infinite-layer SrCuO2, substitutional Sc impurity at the Sr site, 1 in 8
functional: r2SCAN+SOC
density of states within about 0.4 eV of the Fermi level: 0.171 states/eV per atom

Zr2InAl [I-4m2]
functional: GGA-PBEsol
remark: without LO-TO splitting
highest zone-center phonon frequency: 274 cm-1

Hf4TiN5(110) surface [I4/m], 10.0 Å film
functional: r²SCAN
surface energy: 2.44 J/m2

InGaBSb3 [Imm2], (100) surface, 4.1 Å film
functional: sX-LDA
computed band gap: 0.57 eV

Cu17In2 [R-3m], substitutional Ni impurity at the Cu site (14-fold site), 1 in 34
functional: BEEF-vdW
density of states within about 0.4 eV of the Fermi level: 0.348 states/eV per atom

RbK4CuSb2 [R-3m], neutral O interstitial, 32-atom cell
functional: r²SCAN
computed widest gap near the Fermi level: 1.114 eV
computed gap between filled and empty levels: 1.114 eV

AgHg2AlSe4 [I-42m], (100) surface, 12.0 Å film
functional: HSE
mean distance to the nearest neighbour: 2.456 Å
distance between the film's outermost nuclei: 12.47 Å
shortest distance between two atoms: 2.361 Å

LaAg2Al3 [P6/mmm], neutral native Al interstitial, 36-atom cell, from the pure elements
functional: GGA-PBEsol
formation energy: 1.74 eV